crystal & space group & functional & result \\
\hline
RhNb$_5$Te$_{12}$ & #12 & r2SCAN+rVV10 & average Bader charge of Rh -0.18 e; average Bader charge of Nb 1.22 e; average Bader charge of Te -0.49 e \\
Ba$_4$As$_2$S & #122 & r2SCAN+rVV10 & average Bader charge of Ba 1.30 e; average Bader charge of As -1.85 e; average Bader charge of S -1.49 e \\
GdBe$_{13}$ & #226 & DFT (r2SCAN) & average Bader charge of Gd 1.45 e; average Bader charge of Be -0.11 e \\
Zr$_2$Ta$_3$Ga$_4$ & #14 & DFT (r2SCAN) & average Bader charge of Zr 1.42 e; average Bader charge of Ta 0.61 e; average Bader charge of Ga -1.17 e \\
HfZrNiSi2 & C2/m & DFT (r2SCAN) & average Bader charge of Hf 1.53 e; average Bader charge of Zr 1.38 e; average Bader charge of Ni -0.85 e; average Bader charge of Si -1.03 e \\
TaCoNi$_2$ & #59 & DFT (r2SCAN) & average Bader charge of Ta 1.32 e; average Bader charge of Co -0.30 e; average Bader charge of Ni -0.51 e \\
Y3RhIr2ZnSn2 & Amm2 & DFT (r2SCAN) & average Bader charge of Y 1.71 e; average Bader charge of Rh -1.27 e; average Bader charge of Ir -1.89 e; average Bader charge of Zn -0.10 e; average Bader charge of Sn 0.01 e \\
GeB2O3F2 & P31m & r2SCAN+rVV10 & average Bader charge of Ge 1.48 e; average Bader charge of B 2.46 e; average Bader charge of O -1.56 e; average Bader charge of F -0.86 e \\
CrCo$_2$ & #63 & DFT (r2SCAN) & average Bader charge of Cr 0.64 e; average Bader charge of Co -0.32 e \\
V$_4$O$_7$F$_5$ & #1 & r2SCAN+U & average Bader charge of V 2.36 e; average Bader charge of O -0.85 e; average Bader charge of F -0.69 e \\
Ba$_3$Pd$_3$Ge & #63 & DFT (r2SCAN) & average Bader charge of Ba 1.13 e; average Bader charge of Pd -0.95 e; average Bader charge of Ge -0.55 e \\
K$_2$NiBr$_2$Cl$_4$ & #139 & r2SCAN+U+rVV10 & average Bader charge of K 0.87 e; average Bader charge of Ni 1.04 e; average Bader charge of Br -0.38 e; average Bader charge of Cl -0.51 e \\
Nb$_4$Ga$_2$C & #227 & DFT (r2SCAN) & average Bader charge of Nb 0.91 e; average Bader charge of Ga -0.88 e; average Bader charge of C -1.88 e \\
Al(SeH)Se & Pma2 & r2SCAN+rVV10 & average Bader charge of Al 2.22 e; average Bader charge of H 0.01 e; average Bader charge of Se -1.12 e \\
RhPdIn2 & P4/mmm & DFT (r2SCAN) & average Bader charge of Rh -0.71 e; average Bader charge of Pd -0.60 e; average Bader charge of In 0.65 e \\
BaNi$_2$Sb$_2$ & #11 & DFT (r2SCAN) & average Bader charge of Ba 1.23 e; average Bader charge of Ni -0.27 e; average Bader charge of Sb -0.34 e \\